* AlB2-type B<sub>2</sub>Nb (P6/mmm), neutral carbon interstitial defect, Nb-rich case, periodic cell with 24 atoms: AM05 (remark: doubtful: it includes the strain energy of another functional's geometry) ΔE<sub>f</sub> 6.0 eV
* Hf3Te (P1), Se substituting for Te, 1 in 8: WC (remark: doubtful: it includes the strain energy of another functional's geometry) substitutional energy -0.8 eV
* intermetallic Ru<sub>2</sub>Co<sub>5</sub>, thin (0001)-oriented layer, approximately 14 Å thick, {111} in cubic notation, with iron replacing the outermost ruthenium: PBEsol electron work function 4.7 eV
* intermetallic Ti<sub>10</sub>Zn<sub>8</sub>AlGa (I4/mmm): r²SCAN ρ 5.972 g/cm^3, mean distance to the closest neighbouring atom 2.765 angstrom, unit-cell edge length a 3.982 angstrom, cell length c 38.53 angstrom, average bond length from Al to its 12 closest atoms 2.800 angstrom, average bond length from Ga to its 12 closest atoms 2.800 angstrom
* intermetallic NbFeIrAl (110) surface (F-43m), 6.4-Å-thick slab: HSE06 near-Fermi-level density of states (DOS, window half-width ≈ 0.2 eV) 0.395 states/eV per atom, spin polarization around the Fermi energy -9.56 %, maximum atom-resolved spin moment 2.874 Bohr magnetons
* NaReF6 (Fm-3m), (001) surface, 8.4 Å film: HSE06 magnetic moment per atom 0.2 μB/atom
* Sn3Ge3STe5 (P1), neutral Sn vacancy (next to 6 Te), 24-atom cell, from the pure elements: HSE06 (remark: doubtful: it includes the strain energy of another functional's geometry) ΔE<sub>f</sub> 0.3 eV
* HgMgS<sub>4</sub>Se<sub>4</sub>Zn<sub>6</sub> (Fmm2): PBEsol volume 22 Å³/atom
* intermetallic Ag<sub>2</sub>Cu<sub>3</sub> (P4<sub>2</sub>/m), manganese substituting for copper (next to 6 Ag and 6 Cu), 1/18 substitution: PBEsol near-Fermi-level density of states (DOS, window half-width ≈ 0.4 eV) 0.314 states/eV per atom, spin polarization around the Fermi energy -9.06 %, net spin magnetisation per cell 3.977 Bohr magnetons, maximum atom-resolved spin moment 3.844 Bohr magnetons
* magnesium gold oxide (MgAuO<sub>2</sub>) (Cmmm): r²SCAN B<sub>0</sub> 152 GPa
* C<sub>3</sub>Hf<sub>4</sub>N<sub>3</sub>Nb<sub>2</sub> (P2/m): LDA near-Fermi-level density of states (DOS, window half-width ≈ 0.4 eV) 0.282 states/eV per atom
* Sn5Ge4Si7 (Pm): HSE06 calculated E<sub>LUMO</sub> − E<sub>HOMO</sub> 0.000 eV
* O3-NaCoO2 (R-3m), (11-20) surface, 8.7 Å film: HSE06 maximum atom-resolved spin moment 2.919 Bohr magnetons
* intermetallic SrCa<sub>3</sub>Zn<sub>2</sub> (110) surface (P4mm), 5.3-Å-thick slab: optPBE-vdW (remark: doubtful: it includes the strain energy of another functional's geometry) surface energy γ 0.6 J/m2
* hafnium titanium sulfide (Hf<sub>3</sub>TiS<sub>8</sub>) (R-3m), two-dimensional structure, thickness of 3 layers: r2SCAN+D3(BJ) electron affinity 5.6 eV
* titanium tantalum niobium carbide (Ti<sub>2</sub>TaNbC<sub>4</sub>) (Pmm2), phosphorus substituting for carbon (site 4 of 4), 1/16 substitution: mBEEF near-Fermi-level density of states (DOS, window half-width ≈ 0.4 eV) 0.303 states/eV per atom
* Cu<sub>2</sub>GeTe<sub>4</sub>Zn (I-4), manganese substituting for zinc, 1/4 substitution: r²SCAN substitutional energy 0.0 eV
* intermetallic Ti<sub>2</sub>VIr<sub>3</sub> (101) surface (P4/mmm), 11.0-Å-thick slab: LDA electron work function 4.1 eV
* CsKCd2Sb2 (P-3m1): r²SCAN calculated E<sub>gap</sub> 0.5 eV
* Ge<sub>8</sub>Si<sub>7</sub>Sn (C2), phosphorus substituting for germanium (site 2 of 4), 1/24 substitution: PBEsol calculated largest energy gap near the Fermi level 0.228 eV, calculated E<sub>LUMO</sub> − E<sub>HOMO</sub> 0.000 eV
* IScTe (Pmmn), two-dimensional structure, thickness of 2 layers: r2SCAN+D3(BJ) orientationally averaged effective hole mass (harmonic average) 0.252 mₑ
* beryllium cadmium lead arsenide (BeCdPb<sub>2</sub>As<sub>4</sub>) (I-42m): HSE06 calculated E<sub>gap</sub> 0.0 eV
* tin sulfide (SnS) (P2<sub>1</sub>2<sub>1</sub>2<sub>1</sub>), (010) face, 8.9-Å-thick slab: r²SCAN surface energy γ 0.3 J/m2
* BiC<sub>2</sub>GaSc<sub>4</sub> (11-20) surface (P-6m2), 8.4-Å-thick slab: BEEF-vdW near-Fermi-level density of states (DOS, window half-width ≈ 0.2 eV) 0.405 states/eV per atom
* strontium yttrium sulfide (SrY<sub>2</sub>S<sub>3</sub>) (P-3m1), (11-20) face, 4.0-Å-thick slab: r2SCAN+SOC electron work function 2.2 eV
* calcium iridium oxide (CaIrO<sub>4</sub>) (P2<sub>1</sub>/c), (010) face, 7.7-Å-thick slab: r²SCAN (remark: doubtful) electron work function 5.2 eV
* Al<sub>3</sub>Cu<sub>2</sub>NiSc<sub>2</sub>Zr (Amm2): HSE06 volume 16 Å³/atom
* KAuTe (P63/mmc), Pb substituting for Au, 12.5% Pb: PBEsol (remark: doubtful: the moment doesn't fit the electron count, so bands are partly filled on this k-mesh) net spin magnetisation per cell 0.556 Bohr magnetons, maximum atom-resolved spin moment 0.134 Bohr magnetons
* intermetallic La<sub>3</sub>InSn<sub>3</sub> (100) surface (C2/m), 11.4-Å-thick slab: r²SCAN mean distance to the closest neighbouring atom 3.124 angstrom, slab thickness d between the centres of the outermost atoms 10.99 angstrom, minimum interatomic distance 2.933 angstrom
* plutonium palladium silicide (PuPd<sub>2</sub>Si<sub>2</sub>) (I4/mmm), (100) face, 4.0-Å-thick slab: PBEsol (remark: not the ground state) mean distance to the closest neighbouring atom 2.485 angstrom, slab thickness d between the centres of the outermost atoms 2.243 angstrom, minimum interatomic distance 2.375 angstrom
* intermetallic Ti<sub>3</sub>Cu (Pm-3n), neutral missing copper atom, Ti-rich case, periodic cell with 32 atoms: PBEsol ΔE<sub>f</sub> 2.5 eV
* tantalum niobium molybdenum sulfide (Ta<sub>2</sub>NbMo<sub>2</sub>S<sub>10</sub>) (P1), iodine substituting for sulfur (site 5 of 10), 1/20 substitution: SOGGA near-Fermi-level density of states (DOS, window half-width ≈ 0.4 eV) 0.399 states/eV per atom